## BaSr4O5 in C2/m
HSE06 results
computed minimum vertical gap between the valence and conduction bands: 4.43 eV
computed band gap with SOC: 4.34 eV

## triclinic Cu7Lu24MoO48 in P1
r2SCAN+U results
E_f: -3.16 eV/atom

## orthorhombic Ca3Rh2Sb3 in Cmcm
r2SCAN results
E_f: -0.95 eV/atom

## rhombohedral As4S2Se in R-3m, (11-26) facet
r2SCAN+D4 results
remark: perhaps lowered by a distortion
surface energy: 0.45 J/m²

## tetragonal In2Mg6N in P4/mmm, F_i center
r2SCAN results
binding energy of a single interstitial F atom: 4.32 eV
relaxation volume Ω_rel of an interstitial fluorine atom: 9.1 Å3
F-induced change in net cell magnetic moment (one atom added): 0.00 μ_B

## LiAlO2 in P41212
DD-r2SCANH results
DD-r2SCANH minimum direct gap minus fundamental gap: 0.00 eV

## MgAg in Pm-3m
LDA results
G: 34 GPa
Young's modulus: 89 GPa

## PrPd3Zn2 in P6/mmm, (11-20) surface
r2SCAN results
surface energy: 1.36 J/m²

## triclinic MgO5Si2 in P-1
HSE06 results
computed minimum vertical gap between the valence and conduction bands: 7.08 eV

## alpha-SnO in P4/nmm, no spin
r2SCAN results
ρ: 6.25 g/cm³
cohesive energy of the solid: 4.41 eV/atom
expt.: SnO (tetragonal, P4/nmm): density = 6.446 g/cm³, cohesive energy = 4.3188 eV per atom (0 K)

## monoclinic BiO7Sr4 in P2_1
HSE06 results
computed band gap E_g: 2.40 eV

## tetragonal GaLa2Pt3Si4 in P-4m2, (101) facet
r2SCAN results
surface energy: 1.41 J/m²

## Nb5Rh3 in P63/mcm
r2SCAN results
ρ: 9.48 g/cm³
cohesive energy of the solid: 6.29 eV/atom
density of states at the Fermi energy: 1.372 per eV per atom

## monoclinic CCl2N2Sr2 in C2/m
r2SCAN+rVV10 results
ρ: 3.26 g/cm³
formation energy with respect to competing phases: -38 meV/atom
cohesive energy of the solid: 5.28 eV/atom

## monoclinic N5O2Zr5 in C2/m, S_i center
r2SCAN results
remark: with one N atom pushed out of its site
relaxation volume Ω_rel of an interstitial sulfur atom: 15.9 Å3

## rhombohedral MgN2Ti in R-3m
r2SCAN results
ρ: 4.26 g/cm³
formation energy with respect to competing phases: -119 meV/atom
cohesive energy of the solid: 5.56 eV/atom